| Compound | System | Theory | Remark | E_b (relative to F_i at 5.3 Å depth in Si, E_F = E_C of Si, positive if bound) [eV] |
|---|---|---|---|---|
| normal Si–Si bond carrying an added F atom close to the Si(001)/Si₄O₅N₂ interface | within non-crystalline Si₄O₅N₂, 0.1 Å from interface no. 2 | DFT-HSE06 | one site in one model; a lower state of another sort isn't counted; the defect moves or rebonds away from this site; includes a wider rearrangement of the stack; its depth differs with its charge; not checked against measurements | 1.40 |